1. Si0.5Ge0.5(100) with Si–OH and Ge–H on every dimer, alternating sides along the dimer row, C atom (in C4F6; bonded to 2 C and F) of reacted hexafluorobutadiene (inserted into a surface Ge-Si bond), adsorbed at a surface density of 0.82 × 10¹⁴ per cm²: r²SCAN ΔSCF on r²SCAN+rVV10 geometries (remark: not checked against measurements; one random arrangement of the alloy; other products may be lower) initial-state part of the C 1s shift (relative to C bonded to 2 C and F in gaseous C4F6) -0.33 eV
2. SiO2 on the polar faces of 4H-SiC, C atom (bonded to 3 Si at 1.77 to 1.78 Å; 2.1 Å from the defect's centre; 5.7 Å into the 4H-SiC from the interface at the C face (000-1) of 4H-SiC) (the higher in binding energy of 2 such) at a Si vacancy (charge -3; spin moment 1 μB; 6.4 Å into the 4H-SiC from the interface at the C face (000-1) of 4H-SiC) in a stack: PBEsol ΔSCF on HSE06 geometries (remark: atoms' shifts narrowly missed their lab check; one small model of the interface) C 1s core-level shift in the initial-state approximation, relative to the average for atoms inside the 4H-SiC in the absence of the defect -2.43 eV, C 1s binding energy shift due to final-state effects, relative to the average inside the 4H-SiC with the defect absent -0.39 eV
3. Ru(0001), with a full layer of H in fcc hollows, C atom (in a molecule with no bond to the surface; bonded to 3 H and O; 7.3 Å above the adsorbate-free surface's top heavy atom) of intact adsorbed Hf(OMe)4, coverage 0.99 per nm²: r²SCAN ΔSCF on r²SCAN+rVV10 geometries (remark: not checked against measurements) initial-state part of the C 1s shift (relative to C bonded to 3 H and O in gaseous Hf(OMe)4, after adding the adsorbate-free surface's work function) 1.00 eV
4. fluorinated bixbyite Y2O3(111) slab with 3.1 bridge-site F atoms per nm² of surface, C atom (in C5HF6O2; bonded to 3 F and C; C-F 1.33 to 1.38 Å, C-C 1.53 Å) of reacted hexafluoroacetylacetone (enol) (split into C5HF6O2 (on Y) and H (on O)), adsorbed at a surface density of 0.52 × 10¹⁴ per cm²: r²SCAN ΔSCF on r²SCAN+rVV10 geometries (remark: not checked against measurements; other products may be lower) initial-state part of the C 1s shift (relative to C bonded to 3 F and C in gaseous Hhfac, 1.32, 1.34, 1.35 and 1.54 Å from its heavy neighbours) 0.09 eV
5. bare W(110) slab, C atom (bonded to H, 2 C and Ru; one of 4 alike) of intact adsorbed Ru(EtCp)2, adsorbed at a surface density of 0.88 × 10¹⁴ per cm²: r²SCAN ΔSCF on r²SCAN+rVV10 geometries (remark: not checked against measurements; partly dissociated, with a bond stretched by over 18%) initial-state part of the C 1s shift (relative to C bonded to H, 2 C and Ru in gaseous Ru(EtCp)2, a mean over 4 such atoms, after adding the adsorbate-free surface's work function) 1.72 eV
6. bare C54-phase TiSi2(001), C atom (bonded to 3 H and C; one of 8 alike) of intact adsorbed Ta(NtBu)(NEt2)3, adsorbed at a surface density of 0.64 × 10¹⁴ per cm²: r²SCAN ΔSCF on r²SCAN+rVV10 geometries (remark: not checked against measurements; the thin slab distorts; the surface is metastable, as it has a lower form; partly dissociated, with a bond stretched by over 18%; at best metastable, as a reacted form is lower; a bond of the surface opens) initial-state part of the C 1s shift (relative to C bonded to 3 H and C in gaseous Ta(NtBu)(NEt2)3, a mean over 8 such atoms, after adding the adsorbate-free surface's work function) 0.74 eV
7. TaN(100) (cubic, clean, distorted), C atom (bonded to 3 H and C) of intact adsorbed Pt(MeCp)Me3, adsorbed at a surface density of 0.65 × 10¹⁴ per cm²: r²SCAN ΔSCF on r²SCAN+rVV10 geometries (remark: not checked against measurements; the thin slab distorts; the surface is metastable, as it has a lower form; partly dissociated, with a bond stretched by over 18%; the slab is probably too thin, so it may be 0.4 eV off) initial-state part of the C 1s shift (relative to C bonded to 3 H and C in gaseous Pt(MeCp)Me3, after adding the adsorbate-free surface's work function) -0.29 eV
8. hydroxylated hexagonal La2O3(0001), with 10.0 OH per nm², C atom (in C9H24HfN3; bonded to 3 H and N; one of 3 alike) of the adsorbed product of the step O-H* + Hf(NEtMe)4 → O-Hf(NEtMe)3* + HNEtMe, coverage 0.83 per nm²: r²SCAN ΔSCF on r²SCAN+rVV10 geometries (remark: not checked against measurements; one of several forms of this termination; the surface is metastable, as it has a lower form; the product may have lower forms) ground-state (initial-state) contribution to the C 1s binding-energy shift relative to C bonded to 3 H and N in gaseous Hf(NEtMe)4, averaged over 4 such atoms -0.67 eV